WReCo₂P₂ (100) surface (space group Pmn2₁), thickness t = 5.7 Å by PBE (remark: doubtful: the average over energy may be far from the value at the Fermi level itself, and can even change the other way) -> D(E) averaged from about 0.2 eV below to about 0.2 eV above EF 0.919 states/eV per atom